crystal  symmetry  case  functional  remark  result
a-InGaZnO (In:Ga:Zn = 5:1:6)  -  36 Zn atoms, pristine structure from quench run 1  r2SCAN  not checked against measurements; a learned potential made the glass  mean initial-state 1s binding energy of the 23 Zn atoms bound to 4 O minus that of all Zn atoms 0.03 eV; mean initial-state 1s binding energy of the 11 Zn atoms bound to 5 O minus that of all Zn atoms -0.19 eV
Ag  Fm-3m, no. 225  Mo_{Ag}  r2SCAN + defect scattering theory  the functionals differ widely  dilute-limit defect resistivity per at.% 6.04 μΩ cm per at.%
vacuum-separated ZrO2 (010) slab containing 6 cation planes and constructed from the non-centrosymmetric orthorhombic structure (space group Pca2_1)  -  bulk P along [001], HCl surface density of 1 per 27 Å² on each of the two faces  one-shot HSE06 on r2SCAN+rVV10 orbitals and geometries  not checked against measurements; sensitive to the arrangement of H; the k-mesh can miss a band edge  electron affinity (EA) based on the bulk conduction band edge, averaged over the top and bottom surfaces 3.41 eV
clean Mo(110)  -  reaction [C4H7O]* + Mo(CO)6 → [C4H7O]Mo(CO)5* + CO at a full inhibitor layer of butanal (bound by butanal → C4H7O* + ½ H2; 5.9 per nm²), less one molecule per cell,, surface cell area 1.54 nm²  optB88-vdW//r2SCAN+rVV10  not checked against measurements  energy change of reaction from isolated reactants to adsorbed products 1.87 eV
elementary step Al(N(CH3)2)(CH3)* ⟶ Al(CH3)* + N(CH3)2* on Al/Sc-terminated Al3Sc(111)  -  -  RPBE//rev-vdW-DF2  the saddle has no imaginary mode on a rigid slab  activation energy from the adsorbed reactant 0.58 eV
clean Cu(111)  -  reaction HfCp(NMe2)3 → Hf(C5H5)(NMe2)2* + NMe2* (HfCp(NMe2)3 = (cyclopentadienyl)tris(dimethylamido)hafnium) at a full inhibitor layer of pyridine (bound by pyridine → C5H4N* + ½ H2; 4.7 per nm²), A = 1.48 nm², P = 10 Pa  transition-state theory on rev-vdW-DF2//r2SCAN+rVV10  not checked against measurements; a surface atom is drawn up, over an unknown barrier; from a constrained structure, not a true saddle; the final products' energy is unknown; with estimated vibrations  log10 of the net turnover frequency in s⁻¹ at 150 °C, neglecting competing reactions -40.5; log10 of the net turnover frequency in s⁻¹ at 250 °C, neglecting competing reactions -33.8; log10 of the net turnover frequency in s⁻¹ at 350 °C, neglecting competing reactions -29.3
4H-SiC  -  B_{C}-B_{C}, 4H polytype, charge +1, spin 1/2, on the quasi-cubic site of C and the quasi-cubic site of C, about C1 symmetry, nucleus: B with 4 Si at 1.94 to 2.12 Å, part of the defect, 2.68 Å from the atom with the most spin  DD-PBE0 on HSE06 geometries  probably depends on the cell's size  a_iso(¹¹B) 6.66 MHz; dipolar hyperfine coupling T of ¹¹B (A∥ = a_iso + 2T) 7.14 MHz; nuclear quadrupole coupling constant of ¹¹B 2.78 MHz; local spin population from Voronoi analysis 0.084 electrons
Mg and Hf co-doped wurtzite AlN (8.33% and 8.33% of cation sites, respectively)  -  0 GPa, Al40Mg4Hf4N48 quasirandom supercell, single configuration  HSE06  not checked against measurements  lattice constant a 3.174 angstrom; lattice parameter c 4.994 angstrom